Calculated properties

| crystal | space group | expt. | theory | shear modulus [GPa] | Young's modulus [GPa] |
|---|---|---|---|---|---|
| monoclinic Ta₈SeS | Cm | - | DFT (r2SCAN) | 56 | 149 |
| tetragonal CaMnO₄ | I4₁/amd | - | r²SCAN+U | 28 | 75 |
| foordite tin niobate | - | - | DFT (r2SCAN) | 59 | 150 |
| cubic Pt₃Ga₃Ge₄ | Im3̄m | - | DFT (r2SCAN) | 50 | 133 |
| tetragonal iron monoaluminide | P4/mmm | FeAl (B2, Pm-3m): Young's modulus = 261 GPa | DFT (r2SCAN) | 57 | 146 |
| Y5Ru2O12 | C2/m | - | DFT (r2SCAN) | 74 | 195 |
| rhombohedral CuGeAsTe | R3m | - | r²SCAN+rVV10 | 21 | 57 |
| tetragonal Tb₂MgNi₂ | P4/mbm | - | DFT (r2SCAN) | 27 | 73 |
| monoclinic RbAgHfTe₂S | P2₁/m | - | DFT (r2SCAN) | 18 | 45 |
| orthorhombic K₂MgS₂ | Ibam | - | r²SCAN+rVV10 | 11.9 | 31.4 |
| orthorhombic LaCu₃Al₂ | Cmmm | - | DFT (r2SCAN) | 55 | 139 |
| tetragonal Cd₃SiAs₂S₂ | P4̄m2 | - | DFT (r2SCAN) | 24 | 64 |